Calculated properties

When Au substituting for Pd (site 1 of 2) in D022 Pd3V (I4/mmm, no. 139) (sublattice concentration 1/24) is calculated with HSE06 hybrid DFT (remark: doubtful: it includes the strain energy of another functional's geometry), the ΔE_sub is 0.20 eV.
We ran r2SCAN+rVV10 on HfTaSeTeS2 (Pm) and found that its volume per atom is 23.7 Å³ per atom.
When a (11-20)-cut slab of AsI6Li2Tl (ca. 11 Å thick, in the ordered crystal's own setting, outermost I sites occupied by Br) is calculated with HSE06 hybrid DFT (remark: doubtful: a label or description may not fit the structure that was computed), the ionization potential is 6.56 eV.
We ran optB88-vdW on Mo substituting for Sn in IrSn (P-3m1) (1 in 18) (remark: doubtful: it includes the strain energy of another functional's geometry) and found that its ΔE_sub is 1.22 eV.
We ran DFT (PBEsol) on CaFe6MgO10 (Amm2, no. 38) and found that its computed electronic band gap is 0.00 eV.
We ran HSE06 hybrid DFT on the (11-20) CdHgTe2 surface (P3m1, no. 156) (slab thickness = 6.9 Å) and found that its surface energy is 0.16 J/m².
When the (100) surface of Pb3S2Se (P21/m) (14.6 Å film) is calculated with HSE06 hybrid DFT, the ionization potential is 4.99 eV.
We ran HSE06 hybrid DFT on Ir substituting for Mg in ringwoodite (Mg2O4Si) (sublattice concentration 1/8) and found that its computed gap between the highest occupied and lowest unoccupied levels is 1.325 eV, its total magnetic moment per cell is 1 μ_B and its maximum atom-resolved spin moment is 0.685 μ_B.
When ZnCd2Te3 (Cmc21) is calculated with HSE06 hybrid DFT, the calculated density is 5.631 g/cm^3, the mean NN distance is 2.721 angstrom, the lattice parameter a is 13.60 angstrom, the length of lattice vector b is 7.855 angstrom, the unit-cell edge length c is 7.429 angstrom and the average bond length from Zn to its 4 closest atoms is 2.666 angstrom.
We ran r2SCAN meta-GGA on As substituting for S (site 2 of 2) in Cd4S3Te (P-4m2, no. 115) (sublattice concentration 1/12) and found that its lattice parameter a is 4.265 angstrom, its unit-cell edge length c is 12.22 angstrom, its avg. dopant–NN distance (4 neighbors) is 2.576 angstrom and its relative change in volume per atom is 0.648 %.
When neutral antisite Ir on the Al sublattice in Al3IrMo3Pt (R3, no. 146) (32-atom host supercell, chemical potentials taken from the elemental phases) is calculated with HSE06 hybrid DFT (remark: doubtful: it includes the strain energy of another functional's geometry), the energy of formation is 0.15 eV.
We ran r2SCAN+rVV10 on the (100) surface of RbIO2F2 (Pca21) (8.4 Å film) and found that its computed electronic band gap is 4.51 eV.
We ran r2SCAN meta-GGA on Hf2NZr (Pnna, no. 52) and found that its electronic DOS in a window of about ±0.4 eV centered on the Fermi energy is 0.567 states/eV per atom.
When the (010) CdSe2Te2Zn3 surface (Cm, no. 8) (slab thickness = 6.3 Å) is calculated with DFT (PBEsol), the electron affinity is 3.66 eV.
When the (100) Al4Ge2RhY2 surface (I4/mmm, no. 139) (slab thickness = 8.3 Å) is calculated with WC (remark: doubtful: it includes the strain energy of another functional's geometry), the surface energy is 1.49 J/m².
We ran HSE06 hybrid DFT on the (100) CaGa3Mg surface (I-4m2, no. 119) (slab thickness = 4.2 Å) (remark: doubtful: it includes the strain energy of another functional's geometry) and found that its surface energy is 0.84 J/m².
When CdCuMgO6Zn3 (P3, no. 143) is calculated with AM05, the total magnetic moment per atom is 0.08 Bohr magnetons per atom.
We ran vdW-DF2 on half-Heusler MgPdSb and found that its electronic DOS in a window of about ±0.2 eV centered on the Fermi energy is 0.417 states/eV per atom and its mean Fermi speed is 7.982 10⁵ m/s.
When the (10-10) surface of Co3AuSn2 (P-3m1) (7.5 Å film) is calculated with DFT (PBEsol), the total magnetic moment per atom is 0.63 Bohr magnetons per atom.
When a neutral vacant Al site (site 1 of 2) in Al3As5B2 (I-4m2, no. 119) (supercell of 50 atoms) is calculated with HISS, the computed gap between the highest occupied and lowest unoccupied levels is 0.403 eV, the total magnetic moment per cell is 1 μ_B and the maximum atom-resolved spin moment is 0.202 μ_B.
We ran DFT-LDA on the (001) Ir6Ti5Zn surface (Immm, no. 71) (slab thickness = 6.2 Å) and found that its electronic DOS in a window of about ±0.2 eV centered on the Fermi energy is 0.952 states/eV per atom.
As measured, undoped O2Te (α, P41212) has an optical gap of 3.75 eV. When W substituting for Te in alpha-O2Te (P41212, no. 92) (sublattice concentration 1/8) is calculated with DFT-LDA, the computed max. energy gap near EF is 1.648 eV and the computed gap between the highest occupied and lowest unoccupied levels is 0.000 eV.
When a (10-10)-cut slab of AlBaCu2 (ca. 7 Å thick, in the ordered crystal's own setting, outermost Cu sites occupied by Ag) is calculated with DFT (PBEsol), the mean NN distance is 2.694 angstrom, the geometric thickness (center to center of the outermost atoms) is 6.234 angstrom and the substituent–host nearest-neighbor distance in the film is 2.590 angstrom.
Measurements on OZn (P63mc) find an ionisation energy of 7.7 eV (hole-blocking layer, quoted as HOMO level). When the (110) rock-salt OZn surface (slab thickness = 4.5 Å) is calculated with HSE03, the ionization potential is 5.45 eV.